Calculated properties

According to r2SCAN+U shifted to the HSE06 gap, VTaScO₆ (P4₂nm) has a refractive index at 589 nm (across c) of 2.34 and a refractive index at 589 nm (along c) of 2.36.
At the r2SCAN+rVV10 level, Ba2LaPt (Amm2) shows a magnetisation of 0.012 T and a spin polarisation at Fermi level of -4 %.
At the r2SCAN level, Zn₁₀CaBa (Pmmm) shows an interband ε2 (0.5 eV) of 100, an interband ε2 (0.75 eV) of 39, an interband ε2 (1 eV) of 29, an interband ε2 (1.25 eV) of 26, an interband ε2 (1.5 eV) of 29 and an interband ε2 (2 eV) of 26.
At the r2SCAN shifted to the HSE06 gap+SOC level, BiPO₄ (I4₁/amd) shows a refractive index at 589 nm (across c) of 2.01 and a refractive index at 589 nm (along c) of 2.13.
According to r2SCAN+rVV10, Nb₂ZrTe₆ (C2/m) has a quadrupole coupling size (Nb) of 41.5 MHz and a highest NQR line (Nb) of 6.42 MHz.
According to r2SCAN+SOC, In₃ScF₆ (I4/m) has a valence spin splitting of 0.00 meV, a valence spin splitting coefficient α of 0.00 eV Å, a conduction spin splitting of 0.00 meV and a conduction spin splitting coefficient α of 0.00 eV Å.
At the r2SCAN+rVV10 level, Sr6PS4 (Cmcm) shows a mean Bader basin volume (Sr) of 20.6 Å³, a mean Bader basin volume (P) of 46.9 Å³ and a mean Bader basin volume (S) of 35.6 Å³.
According to r2SCAN+U, VSe2O6 (P4cc) has an electron effective mass of 6.30 electron masses.
At the r2SCAN level, ZnMnCr (Imm2) shows a magnetic moment of 0.09 μB per atom.
At the r2SCAN level, SnGa₂Pd₈ (Immm) shows an absorption of a small sphere in water (400 to 700 nm) of 19 μm²/μm³ and an absorption of a small sphere in water (700 to 1350 nm) of 4.6 μm²/μm³.
According to r2SCAN, Ir₆Mg₂B (Fm-3m) has a field gradient Vzz (Mg) of 0.00 ×10²¹ V/m² and a field gradient Vzz (B) of 0.00 ×10²¹ V/m².
At the r2SCAN+U level, Ac₂CeK₃O₆ (C2/m) shows a volume of 19.4 Å³ per atom.
According to HSE06, Cs2NaUBr6 (Fm-3m) has a sizes of the largest moments within atomic spheres (U) of 2.77 μB.
At the r2SCAN level, Pd₆LaAs₄ (P-6m2) shows a reflectance (450 nm) of 43 %, a reflectance (550 nm) of 43 %, a reflectance (633 nm) of 48 % and a reflectance (650 nm) of 50 %.
At the r2SCAN level, BaPd2Zn9 (I41/amd) shows an interband ε2 (0.5 eV) of 144, an interband ε2 (0.75 eV) of 75, an interband ε2 (1 eV) of 41, an interband ε2 (1.25 eV) of 30, an interband ε2 (1.5 eV) of 26 and an interband ε2 (2 eV) of 18.
At the r2SCAN level, LiBF4·H2O (Pnna) shows an electrons per atom (filled shells, H 1s) of 0.3, a band centre from the valence band top (filled shells, H 1s) of -5.31 eV, an electrons per atom (filled shells, B 2p) of 0.8, a band centre from the valence band top (filled shells, B 2p) of -4.97 eV, an electrons per atom (filled shells, O 2p) of 5.0 and a band centre from the valence band top (filled shells, O 2p) of -2.24 eV.